DFT-HSE06 predicts that BiAgSr (I41md) has a density of states within about 0.2 eV of the Fermi level of 0.094 states/eV per atom. DFT-r2SCAN predicts that FeY2KO6 (R-3) has a lowest optical phonon at the zone centre (negative if imaginary) of 103.5 cm⁻¹. DFT-r2SCAN gives MoRb3O3F3 (R3) a lowest optical phonon at the zone centre (negative if imaginary) of 59.65 cm⁻¹, a mean electronic relative permittivity of 2.446, a long-wavelength refractive index (mean over directions) of 1.564 and a birefringence (extraordinary less ordinary index) of -0.064. Measurements on MoRb3O3F3 (phase not stated) find a refractive index of 1.583 (at 589 nm). DFT-r2SCAN gives MgAl2SeS3 (Cm) (remark: doubtful) a hole mass (harmonic mean over directions) of 0.931 m_e. LAK gives MoO2 (P42/mnm) (on the lattice of VO2) a density of states within about 0.2 eV of the Fermi level of 0.527 states/eV per atom. vdW-DF2 gives Zn3MgSe2Te2 (P3m1) (-2.4% biaxial strain in the (0001) plane) an energy relative to the unstrained cell of 9.104 meV/atom and a mean in-plane stress, positive in tension of -2.078 GPa. PBE0 gives HgZn3Sr4As4 (P1) a computed band gap of 1.37 eV. DFT-PBEsol predicts that Pd2CuSn4 (R-3m) (+1.8% shear strain between [0001] and [1-100]) has a computed band gap of 0.00 eV. PET-OMAD-S (machine-learned potential) gives PbSnMgTe3 (Imm2) a lowest optical phonon at the zone centre (negative if imaginary) of 32.51 cm⁻¹. PET-OMat-S (machine-learned potential) gives GeSi2N4 (Fd-3m) (at 2.5 GPa) a volume of 8.9 Å³ per atom. DFT-PBEsol predicts that AlGaLi2Se4 (I-42m) has a lowest optical phonon at the zone centre (negative if imaginary) of 76.70 cm⁻¹, a mean electronic relative permittivity of 5.615 and a long-wavelength refractive index (mean over directions) of 2.370. vdW-DF-cx predicts that Zn6NbZrY4 (C2/m) has a computed band gap of 0.00 eV. revTPSS predicts that Al2GaLu2N5 (I-4m2) has a mean electron effective mass of 0.24 electron masses. MACE-MPA-0+D3(BJ) (machine-learned potential) gives GaAg2BO4 (I-4) (+0.75% biaxial strain in the (001) plane) an energy relative to the unstrained cell of 0.455 meV/atom and a mean in-plane stress, positive in tension of 0.843 GPa. DFT-HSE06 gives AlIn3Se6 (R3) (+0.75% biaxial strain in the (0001) plane) a computed smallest direct gap of 0.611 eV. DFT-r2SCAN gives GaAlAsBi (R3m) a volume of 27.3 Å³ per atom. DFT-PBEsol predicts that blue gold (In2Au) (+1% biaxial strain in the (110) plane) (remark: without LO-TO splitting) has a highest zone-center phonon frequency of 119 cm⁻¹. PET-OMAD-S+D3(BJ) (machine-learned potential) gives AlGaSeS (P3m1) an elastic constant C44 of 12.59 GPa and a Poisson's ratio (Hill average) of 0.289. DFT-r2SCAN predicts that Ga3InP4 (P3m1) (-3.6% biaxial strain in the (10-10) plane) has a lattice constant c of 12.51 Å, a density of 4.530 g/cm³, a mean distance to the nearest neighbour of 2.332 Å, a shortest distance from Ga to its first shell of neighbours of 2.300 Å, a longest distance from Ga to its first shell of neighbours of 2.387 Å and a strain normal to the (10-10) plane of 2.309 %. SCAN+rVV10 gives ScLi2O6Cl (R-3) a mean electron effective mass of 1.13 electron masses. SOGGA predicts that CoSnGe (F-43m) has a density of states within about 0.2 eV of the Fermi level of 0.501 states/eV per atom, a shear modulus (Hill average) of 37.54 GPa, a Young's modulus (Hill average) of 102.5 GPa, an elastic constant C11 of 192.6 GPa, an elastic constant C12 of 93.85 GPa and an elastic constant C44 of 31.22 GPa. DFT-PBEsol predicts that Sn2Mn2Ca (I4/mmm) has a volume of 21.6 Å³ per atom. WC gives GaInAu2Se4 (I-42m) a computed band gap of 0.00 eV. DFT-r2SCAN gives AlMgZr2 (Pmmm) a formation energy of -0.22 eV per atom. DFT-PBEsol gives PdPtRhHf (Pmmm) a lowest optical phonon at the zone centre (negative if imaginary) of 117.8 cm⁻¹, an electron-phonon coupling constant λ of 0.275 and an electrons' mean free path at 300 K of 8.130 nm. DFT-HSE06 predicts that HfSn2 (Cmcm) has a lowest optical phonon at the zone centre (negative if imaginary) of 60.32 cm⁻¹. DFT-r2SCAN gives VFe4AlSi2 (R-3m) (-2.25% biaxial strain in the (10-10) plane) a volume of 10.3 Å³ per atom. DFT (LDA) gives CuNiIrBa (R3m) a density of states within about 0.2 eV of the Fermi level of 0.702 states/eV per atom and a mean Fermi velocity of 2.346 10⁵ m/s. DFT-HSE06 gives BaPbTe2 (R3m) a computed band gap of 1.94 eV. r2SCAN+rVV10 predicts that W4Se5STe2 (Cm) has a formation energy of -0.50 eV per atom. DFT-r2SCAN predicts that LaAuO3 (R-3c) (remark: doubtful) has a lowest optical phonon at the zone centre (negative if imaginary) of -216.7 cm⁻¹. PET-OMat-S (machine-learned potential) predicts that Cu3Ni2Mg (P6/mmm) has a volume of 13.4 Å³ per atom.